PdPt3Si2 (Amm2, #38), neutral Si-on-Pd antisite defect (site 1 of 2), cell size N_atoms = 36 by DFT (PBEsol) => density of states within about 0.4 eV of the Fermi energy 0.212 states/eV per atom